Computed values

According to r²SCAN, tantalum at a Σ3 (112)[1-10] symmetrical tilt grain boundary in face-centered cubic iridium (on Ir sites, solute coverage 5.52 atoms/nm²) (remark: the solute's site lies off the boundary plane) has a nearest-neighbor Ta-Ir distance (shortest) of 2.70 Å, a min. Ta-Ta interatomic distance, d_min of 2.72 Å, a QTAIM (Bader) atomic charge of the Ta solute of 1.52 e and an expansion normal to the boundary relative to the clean boundary of 0.08 Å.